Calculated properties

According to HSE06 with spin–orbit coupling, p-type conduction in InO [No. 139] has a Seebeck coefficient (1e+18 cm⁻³ doping, 600 K) of 613 uV/K, a Seebeck coefficient (1e+19 cm⁻³ doping, 600 K) of 415 uV/K, a Seebeck coefficient (1e+20 cm⁻³ doping, 600 K) of 222 uV/K and a Seebeck coefficient (1e+21 cm⁻³ doping, 600 K) of 68 uV/K. At the r²SCAN with spin–orbit coupling level, holes in antiperovskite Ca3SnO [Pm-3m] (remark: The undoped crystal's own electrons and holes change the coefficient by 10 μV/K or more up to 10¹⁸ per cm³ at 300 K, up to 10¹⁹ at 600 K and up to 10¹⁹ at 900 K, and the second set's often at heavier doping and lower temperature too. Those values hang on the gap, and on giving electrons and holes the same relaxation time. r2SCAN usually makes a gap too narrow. HSE06 gives these bands a gap of 0.23 eV) shows a Seebeck coefficient (1e+18 cm⁻³ doping, 600 K) of 5 uV/K, a Seebeck coefficient (1e+19 cm⁻³ doping, 600 K) of 106 uV/K and a Seebeck coefficient (1e+20 cm⁻³ doping, 600 K) of 89 uV/K. At the r²SCAN with spin–orbit coupling level, p-type conduction in Cs2AgNbS4 [No. 70] shows a Seebeck coefficient (1e+18 cm⁻³ doping, 600 K) of 756 uV/K, a Seebeck coefficient (1e+19 cm⁻³ doping, 600 K) of 557 uV/K, a Seebeck coefficient (1e+20 cm⁻³ doping, 600 K) of 359 uV/K and a Seebeck coefficient (1e+21 cm⁻³ doping, 600 K) of 162 uV/K. According to r²SCAN with spin–orbit coupling, p-type conduction in Ca2Hf7O16 [No. 148] has a Seebeck coefficient (1e+18 cm⁻³ doping, 600 K) of 735 uV/K, a Seebeck coefficient (1e+19 cm⁻³ doping, 600 K) of 537 uV/K, a Seebeck coefficient (1e+20 cm⁻³ doping, 600 K) of 338 uV/K and a Seebeck coefficient (1e+21 cm⁻³ doping, 600 K) of 145 uV/K. At the r²SCAN with spin–orbit coupling level, electrons in BaMgP2O7 [P21/c] shows a Seebeck coefficient (1e+18 cm⁻³ doping, 600 K) of -500 uV/K, a Seebeck coefficient (1e+19 cm⁻³ doping, 600 K) of -304 uV/K and a Seebeck coefficient (1e+20 cm⁻³ doping, 600 K) of -130 uV/K. At the HSE06 with spin–orbit coupling level, p-type conduction in Zn(AsF6)2 [No. 2] (remark: The holes are so heavy that they may hop rather than move in bands, which the calculation assumes) shows a Seebeck coefficient (1e+18 cm⁻³ doping, 600 K) of 869 uV/K, a Seebeck coefficient (1e+19 cm⁻³ doping, 600 K) of 670 uV/K, a Seebeck coefficient (1e+20 cm⁻³ doping, 600 K) of 472 uV/K and a Seebeck coefficient (1e+21 cm⁻³ doping, 600 K) of 274 uV/K. At the r²SCAN with spin–orbit coupling level, electrons in wurtzite BeTe [P63mc] shows a Seebeck coefficient (1e+18 cm⁻³ doping, 600 K) of -681 uV/K, a Seebeck coefficient (1e+19 cm⁻³ doping, 600 K) of -483 uV/K, a Seebeck coefficient (1e+20 cm⁻³ doping, 600 K) of -293 uV/K and a Seebeck coefficient (1e+21 cm⁻³ doping, 600 K) of -131 uV/K. At the r²SCAN with spin–orbit coupling level, electrons in the conduction band of BaLaAgTe2Se [No. 63] shows a Seebeck coefficient (1e+18 cm⁻³ doping, 600 K) of -527 uV/K, a Seebeck coefficient (1e+19 cm⁻³ doping, 600 K) of -331 uV/K, a Seebeck coefficient (1e+20 cm⁻³ doping, 600 K) of -151 uV/K and a Seebeck coefficient (1e+21 cm⁻³ doping, 600 K) of -44 uV/K.